Simulation summary

Within r2SCAN+rVV10, a freestanding ZrO2 membrane with (011) faces and 8 cation layers, derived from the polar oIII polymorph (Pca2_1) (polar c direction, ε∥ = -1.5% (biaxial), both faces bare) (remark: not checked against measurements; it may have no barrier to the lower form; only metastable) is found to have a mid-film polar off-centering as a proportion of bulk, measured along the bulk off-centering direction of 56 %, a size of the in-plane polar shift between the cation and anion sublattices in the middle of the film of 0.179 Å and an out-of-plane cation displacement relative to the anions at the slab centre (towards the positive face) of 0.068 Å.

a freestanding (0001)-oriented film of wurtzite GaN (P63mc, 10 cation layers thick) (2×2 supercell of area 35 Å², with 1 N³⁻ transferred across the film from its negative to its positive face) was studied in r2SCAN+rVV10 (remark: not checked against measurements), where its mid-film polar off-centering as a proportion of bulk, measured along the bulk off-centering direction equals 98 %, its size of the in-plane polar shift between the cation and anion sublattices in the middle of the film equals 0.000 Å and its out-of-plane cation displacement relative to the anions at the slab centre (towards the positive face) equals 0.630 Å.